Formula & Space group & Method & Reflectance (450 nm) [%] & Reflectance (550 nm) [%] & Reflectance (633 nm) [%] & Reflectance (650 nm) [%] \\
\hline
SrLaIr4Ge4 & P4/mmm & DFT (r2SCAN) & 43 & 40 & 42 & 43 \\
Ti₁₀BSb₆ & P3̄1m & DFT (r2SCAN) & 43 & 50 & 49 & 49 \\
MgRuAl & I4mm & DFT (r2SCAN) & 47 & 41 & 42 & 43 \\
VMnPtGa & F4̄3m & DFT (r2SCAN) & 47 & 51 & 49 & 48 \\
TaPd₅Ag₂ & I4/mmm & DFT (r2SCAN) & 63 & 64 & 62 & 62 \\
Ag₄AuIn & C2/m & DFT (r2SCAN) & 67 & 72 & 85 & 86 \\
AgS₂ & P2/c & DFT (r2SCAN) & 19 & 16 & 41 & 43 \\
Th₃AgC & Cmcm & DFT (r2SCAN) & 58 & 60 & 65 & 66 \\